The reaction Hf(NMe2)4 → C8H23HfN4* + H* (by C-H scission; Hf(NMe2)4 = tetrakis(dimethylamido)hafnium) at a full inhibitor layer of pivalic acid (bound by tBuCOOH → C5H9O2* + ½ H2; 3.8 per nm²), less one molecule per cell, on clean (0001) facet of Ru (1.57 nm² of surface per supercell) was studied in r²SCAN+rVV10 (remark: the inhibitors move aside, over an unknown barrier), where its Bader net atomic charge of the reacting Ru at the saddle point equals 0.03 e, its Bader net atomic charge of the reacting C at the saddle point equals 0.43 e and its Bader net atomic charge of the reacting H at the saddle point equals -0.17 e.